Computed values

| Compound | Space group | Case | Functional | Result |
|---|---|---|---|---|
| orthorhombic copper aluminum selenide | Amm2 | Si at the Al position (Si<sub>Al</sub>), 1 in 9 | LDA | substitution energy 1.4 eV |
| monoclinic ordered YTa<sub>0.5</sub>Nb<sub>0.5</sub>O<sub>4</sub> | C2 | neutral vacancy on the Y sublattice (V<sub>Y</sub>) (site 2 of 2), 24-atom cell | r²SCAN | total spin moment per cell 3 μB; maximum spin magnetic moment on a single atom 0.557 μB |
| orthorhombic WGeSi | Amm2 | neutral vacancy on the Ge sublattice (V<sub>Ge</sub>) (next to 2 Ge, 3 Si and 5 W), 24-atom cell, from the pure elements | PBEsol | E<sub>f</sub> 1.9 eV |
| (0001) C40 tantalum disilicide surface | P6<sub>2</sub>22 | 10.9 Å film | LDA | average DOS within approximately ±0.2 eV of the Fermi level 0.694 states/eV per atom |